First-principles data

r2SCAN with spin–orbit coupling gives free holes in titanium nickel germanide TiNiGe [Pnma] (remark: The undoped crystal's own electrons and holes change the coefficient by 10 μV/K or more up to 10²¹ per cm³ at 300 K, up to 10²¹ at 600 K and up to 10²¹ at 900 K, and the second set's often at heavier doping and lower temperature too. Those values, of which some even have their sign reversed, hang on the overlap, and on giving electrons and holes the same relaxation time. HSE06 gives these bands no gap) an absolute Seebeck coefficient S(T = 600 K) at doping level N = 1e+18 cm⁻³ of -33 μV/K, an absolute Seebeck coefficient S(T = 600 K) at doping level N = 1e+19 cm⁻³ of -32 μV/K, an absolute Seebeck coefficient S(T = 600 K) at doping level N = 1e+20 cm⁻³ of -25 μV/K and an absolute Seebeck coefficient S(T = 600 K) at doping level N = 1e+21 cm⁻³ of 37 μV/K. r2SCAN with spin–orbit coupling gives holes in Li2PtH6 [Fm-3m] an absolute Seebeck coefficient S(T = 600 K) at doping level N = 1e+18 cm⁻³ of 794 μV/K, an absolute Seebeck coefficient S(T = 600 K) at doping level N = 1e+19 cm⁻³ of 596 μV/K, an absolute Seebeck coefficient S(T = 600 K) at doping level N = 1e+20 cm⁻³ of 398 μV/K and an absolute Seebeck coefficient S(T = 600 K) at doping level N = 1e+21 cm⁻³ of 204 μV/K.